DFT results

crystal & symmetry & system & method & V/N [Å³ per atom] \\
\hline
trigonal Ca2MgBeSb2H2 & P3m1 & 3/3 SL & PET-MAD-S 1.6 (machine-learned potential) & 19.8 \\
orthorhombic LiPdAu & Imma & 1/1 SL & PET-MAD-S 1.6 (machine-learned potential) & 17.9 \\